Computed values

ZrTi4Ir intermetallic [#12], (010) face, 6.7 Å thick by hybrid DFT (HSE06) (remark: doubtful: it includes the strain energy of another functional's geometry) => surface energy 2.1 J/m2
RhInBi intermetallic [#216], (110) face, 6.8 Å thick by MACE-MPA-0 (machine-learned potential) => surface energy 0.6 J/m2
potassium thorium oxide (K4ThO4) [#12], (010) face, 7.5 Å thick by hybrid DFT (HSE06) => surface energy 0.5 J/m2
strontium platinum copper silicide (SrPt2CuSi2) [#164], (10-10) face, 14.4 Å thick by r2SCAN+SOC (remark: doubtful: it includes the strain energy of another functional's geometry) => surface energy 1.7 J/m2
(100) Sc5GeTe4 surface [#87], 13.7 Å thick by PET-OMat-S (machine-learned potential) => surface energy 0.7 J/m2
magnesium cadmium sulfide (Mg2CdS3) [#43], (010) face, 18.1 Å thick by hybrid DFT (HSE06) => surface energy 0.5 J/m2
scandium indium sulfide (Sc2InS) [#160], (11-20) face, 3.5 Å thick by rev-vdW-DF2 (remark: doubtful: it includes the strain energy of another functional's geometry) => surface energy 1.2 J/m2
tantalum nickel phosphide (TaNiP) [#62], (010) face, 5.3 Å thick by hybrid DFT (HSE06) (remark: doubtful: it includes the strain energy of another functional's geometry) => surface energy 2.5 J/m2
Ru4Rh5 intermetallic [#139], (110) face, 11.3 Å thick by DFT-PBEsol => surface energy 3.5 J/m2
silver zinc gallium telluride (AgZnGaTe3) [#8], (010) face, 10.8 Å thick by MACE-MPA-0+D3(BJ) (machine-learned potential) => surface energy 0.4 J/m2
calcium magnesium antimonide (CaMgSb2) [#59], (100) face, 6.5 Å thick by vdW-DF-cx (remark: doubtful: it includes the strain energy of another functional's geometry) => surface energy 1.0 J/m2
Nb2MoGa2 intermetallic [#127], (100) face, 10.1 Å thick by SevenNet-0 (machine-learned potential) => surface energy 2.3 J/m2
La3Pt2Cu4 intermetallic [#12], (001) face, 8.0 Å thick by DFT (r2SCAN) => surface energy 1.0 J/m2
tungsten molybdenum oxide (WMo2O6) [#136], (001) face, 12.1 Å thick by hybrid DFT (HSE06) (remark: doubtful: it includes the strain energy of another functional's geometry) => surface energy 1.3 J/m2
MgYAl4 intermetallic [#71], (100) face, 6.7 Å thick by DFT (r2SCAN) => surface energy 1.2 J/m2
Pb2CdTe3 [P-3m1], (11-20) surface, 11.1 Å film by DFT-PBEsol => surface energy 0.4 J/m2
La2AsTe [P4/mmm], (110) surface, 15.6 Å film by DFT-PBEsol => surface energy 0.5 J/m2
(11-20) In3Al2P4Sb surface [#160], 4.1 Å thick by PET-OMAD-S (machine-learned potential) => surface energy 0.6 J/m2
zirconium nickel silicide (ZrNiSi) [#129], (001) face, 12.7 Å thick by DFT-PBEsol => surface energy 1.9 J/m2
(11-20) CdAl4As4Se surface [#160], 4.0 Å thick by N12-SX (remark: doubtful: it includes the strain energy of another functional's geometry) => surface energy 0.5 J/m2
CoPt3 intermetallic [#47], (110) face, 4.4 Å thick by hybrid DFT (HSE06) (remark: doubtful: it includes the strain energy of another functional's geometry) => surface energy 1.6 J/m2
calcium bismuth oxide (CaBi2O6) [#162], (11-20) face, 11.1 Å thick by TPSS (remark: doubtful: it includes the strain energy of another functional's geometry) => surface energy 1.0 J/m2
rubidium scandium oxide (RbScO2) [#122], (110) face, 6.3 Å thick by DFT-PBEsol => surface energy 1.0 J/m2
Au8AgIn2 intermetallic [#71], (001) face, 11.8 Å thick by PET-MAD-S 1.6 (machine-learned potential) => surface energy 0.9 J/m2